DFT results

Calculations on orthorhombic CuNiRuTa (#47) with r2SCAN+rVV10 yield a volume per atom of 13.1 A^3/atom.

Calculations on monoclinic Al2As3Ga3Sb2 (#8) with r2SCAN meta-GGA yield an effective mass of electrons of 0.20 m₀.